Calculations on the bond-breaking step RhF6* → RhF5* + F* on boron-precovered rhodium (111), 23.8 B nm⁻² (1.01 nm² cell) with optB88-vdW//rev-vdW-DF2 (remark: the same calculation in rev-vdW-DF2 missed its lab check on clean surfaces' barriers; the layer has a lower arrangement that the search missed; the surface itself rearranges; counts from the reactant's rearranged layer; it binds differently on the clean surface) yield an ETS(covered) − ETS(clean), both relative to the gas phase of -3.40 eV.
With optB88-vdW//rev-vdW-DF2, we obtain for the reaction Ru(cymene)(chd)* → Ru(cyclo[CH2CHCHCHCHCH])(cymene)* + H* on Ru(10-15) precovered with 5.9 O per nm² (1.69 nm² cell, chd: 1,3-cyclohexadiene, cymene: p-cymene) (remark: the same calculation in rev-vdW-DF2 missed its lab check on clean surfaces' barriers; the barrier may be far too high, as the path may not begin at the reactant's lowest pose; the layer rearranges into a higher form than its reference, and a lower one may exist; the search may have missed a lower arrangement of the layer; it binds differently on the clean surface) an ETS(covered) − ETS(clean), both relative to the gas phase of 2.76 eV.
Calculations on the reaction CH3CH2OH* → CH2CH2OH* + H* on Mo(110) precovered with 1.7 C6H6 per nm² (1.75 nm² cell) with optB88-vdW//rev-vdW-DF2 (remark: the same calculation in rev-vdW-DF2 missed its lab check on clean surfaces' barriers; the clean surface's cell may differ in width) yield an ETS(covered) − ETS(clean), both relative to the gas phase of 0.20 eV.
Calculations on AlH(CH3)2* dissociation to Al(CH3)2* + H* on the (110) face of Al-terminated Al3Ta carrying 8.6 CH3O per nm² (1.4 nm² cell) with optB88-vdW//rev-vdW-DF2 (remark: the same calculation in rev-vdW-DF2 missed its lab check on clean surfaces' barriers; the layer has a lower arrangement that the search missed; the surface itself rearranges; the layer rearranges into a higher form than its reference, and a lower one may exist; the barrier may be too low, as DFT didn't follow the whole path; it binds differently on the clean surface) yield an ETS(covered) − ETS(clean), both relative to the gas phase of 0.90 eV.
Calculations on Si2Cl6* dissociation to SiCl2SiCl3* + Cl* on the (110) face of Si-terminated Mo3Si carrying 3.0 CO per nm² (1.35 nm² cell) with rev-vdW-DF2 (remark: this method missed its lab check on clean surfaces' barriers; DFT didn't follow the whole path; it binds differently on the clean surface; the clean surface's value is doubtful) yield an ETS(covered) − ETS(clean), both relative to the gas phase of 0.02 eV.
Calculations on H2O* dissociating to OH* + H* on Ir(111) at 2.5 Me-amd/nm² (1.61 nm² cell, Me-amd: N,N'-dimethylacetamidinate) with rev-vdW-DF2 (remark: this method missed its lab check on clean surfaces' barriers; it binds differently on the clean surface; the clean surface's cell may differ in width) yield an ETS(covered) − ETS(clean), both relative to the gas phase of -0.03 eV.
With RPBE//rev-vdW-DF2, we obtain for the reaction Cu(dmap)2* → Cu(CH3N(CH3)CH2C(CH3)O)(dmap)* + H* on Al-terminated θ-CuAl2(001) precovered with 2.7 C2H5 per nm², dmap being 1-dimethylamino-2-propoxide (1.83 nm² cell, dmap: 1-dimethylamino-2-propoxide) (remark: the clean surface was searched harder than the layer; further bonds break past the saddle) an ETS(covered) − ETS(clean), both relative to the gas phase of 1.16 eV.
Calculations on SiH2I2(ads) → SiHI2(ads) + H(ads) on iPr-dad-precovered (0.6 nm⁻²) Co/Si-terminated CoSi(100) (1.56 nm² cell, iPr-dad: 1,4-diisopropyl-1,4-diazabutadiene) with r²SCAN+rVV10//rev-vdW-DF2 (remark: the same calculation in rev-vdW-DF2 missed its lab check on clean surfaces' barriers; the slab's lower magnetic state isn't used; the clean surface's value is doubtful; the clean surface's cell may differ in width) yield an ETS(covered) − ETS(clean), both relative to the gas phase of -0.58 eV.